vdW-DF predicts that a Bi atom occupying a Mo lattice site (Bi_Mo) (site 1 of 4) in Mo4S5Se3 (#156) (1 of 12 replaced) (remark: doubtful: it includes the strain energy of another functional's geometry) has a substitution energy of 5.04 eV. GGA-PBE predicts that a Sn atom occupying an Al lattice site (Sn_Al) in MgScAlO4 (#160) (biaxially strained by +0.5% in the ordered crystal's own (0001) plane, 1 out of 4) (remark: doubtful) has a substitution energy of 5.91 eV. optB88-vdW predicts that a Cd atom occupying a Sn lattice site (Cd_Sn) in IrSn2 (#225) (1 of 16 replaced) (remark: doubtful: it includes the strain energy of another functional's geometry) has a substitution energy of 0.13 eV. GGA-PBE gives an O atom occupying a N lattice site (O_N) in Nb2CN (#44) (1 of 8 replaced) a substitution energy of -2.02 eV.